Compound  Symmetry  Theory  Calculated band gap (including any spin-orbit correction) minus the self-trapped hole level depth [eV]
ZnV₂Si₂₁O₄₈  C2  derived from HSE06, and from the study of self-trapping (r2SCAN+rVV10, with the carrier's self-interaction removed), with any spin-orbit correction  2.03
Na₈Al₆HSi₆O₂₆F  P1  derived from HSE06, and from the study of self-trapping (r2SCAN, with the carrier's self-interaction removed), with any spin-orbit correction  1.48
Na₄Al₃Ge₃HO₁₂  P4̄3n  derived from HSE06, and from the study of self-trapping (r2SCAN, with the carrier's self-interaction removed), with any spin-orbit correction  2.54
Zn₂(NH₂)F₃  P2₁  derived from HSE06, and from the study of self-trapping (r2SCAN, with the carrier's self-interaction removed), with any spin-orbit correction  2.98
SrSn₃F₁₂  C2  derived from HSE06, and from the study of self-trapping (r2SCAN, with the carrier's self-interaction removed), with any spin-orbit correction  1.66
Sr₃GeO₄(O₂)  Cmc2₁  derived from HSE06, and from the study of self-trapping (r2SCAN+rVV10, with the carrier's self-interaction removed), with any spin-orbit correction  2.25
Ga₄(OH)₈Cl₃F  P1  derived from HSE06, and from the study of self-trapping (r2SCAN, with the carrier's self-interaction removed), with any spin-orbit correction  1.31
Cs₂C₂O₄  Pbam  derived from HSE06, and from the study of self-trapping (r2SCAN+rVV10, with the carrier's self-interaction removed), with any spin-orbit correction  1.84